| formula | space group | system | experimental value | functional | result |
|---|---|---|---|---|---|
| ordered Cs₂Cd₀.₅Zn₀.₅Sn | P4₂/m | - | - | HSE06 | calculated E_gap 1.12 eV |
| SrSi₄O₉ | P6̄c2 | temperature: 300 | - | r2SCAN | lattice thermal conductivity κL in the c direction at room temperature from the phonon BTE with the r2SCAN functional 6.31 W/(m·K) |
| FeB₂ | P6/mmm | - | - | r2SCAN | αV/3 at room temperature (r2SCAN, full QHA) 7.8 ppm/°C; proportion of the positive part of the thermal expansion coefficient α at room temperature cancelled by phonons with Grüneisen parameter γ < 0, from the r2SCAN functional 0.00 % |
| La₉BiP₆S₂ | P2/m | - | - | r2SCAN, with independent particles | film extinction coefficient at 193 nm 2.05; n_film(193 nm) 2.09; film thickness required to reach an optical density of 3 at 193 nm 51 nm |
| Sc₈Tc₄Cu₃Au | Pm3̄m | - | - | r2SCAN | mean atomic volume 17.0 Å3/atom |
| TiAg₂ | P6/mmm | - | - | r2SCAN | root-mean-square band velocity at EF 4.45 10⁵ m/s; Drude plasma frequency for E ∥ a 4.21 eV; b-axis plasma frequency 4.21 eV; plasma frequency along the c axis 5.72 eV |
| Nb₂SiTe₄ | P1̄ | temperature: 300 | - | Boltzmann equation in r2SCAN+rVV10 | average κL at room temperature (BTE, r2SCAN) 12.77 W/(m·K); smallest principal value of the lattice thermal conductivity tensor at room temperature from r²SCAN with van der Waals interactions 1.77 W/(m·K); highest-to-lowest directional ratio of lattice thermal conductivity κl at room temperature obtained by solving the BTE with r2SCAN force constants 10.80; mean relative phonon linewidth at room temperature (dispersion-corrected r2SCAN) 0.7 %; fractional contribution of intermode tunnelling to κph at room temperature from the phonon Boltzmann equation in r2SCAN 0.81 % |
| GeS₂ | I4̄2d | carriers: electrons | - | PBEsol, with HSE06's band energies | electron mobility μe along the most favorable axis, from full electron–phonon matrix elements 19 cm²/Vs; μe ⊥ c (tetragonal, trigonal or hexagonal) 12 cm²/Vs; c-axis electron mobility (tetragonal, trigonal or hexagonal) 19 cm²/Vs; weighted electron mobility μ(m*_DOS/me)^(3/2) 46 cm²/Vs; electron momentum scattering time 9 fs; absolute value of the Seebeck coefficient S at n = 10¹⁸ cm⁻³ (n-type, same model) 540 uV/K |
| CaWO₄ | I4₁/a | - | thermal conductivity 4.6 W/(m K) (single crystal) | Boltzmann equation in the hybrid HSE06 | coherence fraction κC/κL at room temperature (HSE06, BTE) 14.65 %; lattice thermal conductivity anisotropy ratio κ_max/κ_min at room temperature (BTE, HSE06) 1.05; HSE06-BTE phonon thermal conductivity at room temperature, minimised over all directions 2.30 W/(m·K); phonon ⟨Γ/ω⟩ at room temperature (HSE06, BTE) 3.17 %; average lattice thermal conductivity at room temperature (HSE06) 2.4 W/(m·K) |
| BaSnGe | Pnma | NM calculation | - | r2SCAN | ΔHf -0.59 eV/atom |
| Rb₄Pd₂PoSe₂S | Pmma | - | - | vdW-DF3-opt2 | calculated E_gap 0.58 eV |
| RbZn2Sb2 | Pnma | - | - | r2SCAN | shear modulus of elasticity 17 GPa; Young's modulus of elasticity 44 GPa |
| Ni6Fe3S8 | R3m | gap: HSE06, wavelength: 193, period: 100, width: 30, height: 150 | - | Meep, on r2SCAN | wire-grid polarizer extinction ratio at 193 nm 29.5 dB; wire-grid polarizer transmittance at 193 nm 28 % |
| Ca₃Zr₂Ta₂O₁₂ | P1̄ | - | - | r2SCAN | clamped-ion dielectric permittivity ε(∞) 4.46; min ω_opt(Γ) 57 1/cm; maximum phonon frequency ω_max at Γ (with NAC) 867 1/cm; mean polar phonon frequency 111 1/cm; lowest principal static relative permittivity 47.0 |
| SiAsPS₆ | Cc | - | - | r2SCAN+rVV10 | mass density 2.52 g/cm3; energy above the lowest-energy combination of other phases 88 meV per atom; E_coh 3.64 eV/atom |
| HgGeSe | P2₁/m | - | - | r2SCAN+rVV10 | mass density 8.02 g/cm3; energy above the lowest-energy combination of other phases 70 meV per atom; E_coh 2.60 eV/atom; D(EF) 0.09 per eV per atom |